Calculated properties

Formula & System & Theory & Remark & Mean bond length of Ti [Å] & Shortest bond of Ti [Å] & Effective coordination number of Ti & Largest displacement of Ti from its ideal site [Å] & Mean bond length of Ge [Å] & Shortest bond of Ge [Å] \\
\hline
coherent rutile TiO$_{2}$/GeO$_{2}$ multilayer with periodic (001) stacking & 5 and 1 cation planes in turn, stress-free, space group C2/m & r²SCAN+rVV10 & not checked against measurements & 1.950 & 1.896 & 5.9 & 0.09 & 1.901 & 1.886 \\